DFT results

silicon (Si), pair made of interstitial Li and a lattice vacancy, charge +1, spin 1, about Cs symmetry, nucleus: Si with 4 Si at 2.35 to 2.36 Å, 3.65 Å from the atom with the most spin, mean of 2 alike | DD-PBE0 on HSE06 geometries (remark: the isotropic part lacks core polarization) | isotropic ²⁹Si hyperfine coupling a: -6.98 MHz | axial ²⁹Si hyperfine coupling b (A∥ = a + 2b): -2.20 MHz